{"compound": "monoclinic Lu2O6W", "space_group": "P2/c", "method": "HSE06", "calculated smallest direct gap [eV]": 4.81, "ρ_calc [g/cm³]": 9.70, "E_hull (compound itself excluded from the hull) [meV/atom]": -13}
{"compound": "orthorhombic CsNa2P", "space_group": "Pmmn", "method": "HSE06", "calculated smallest direct gap [eV]": 1.08}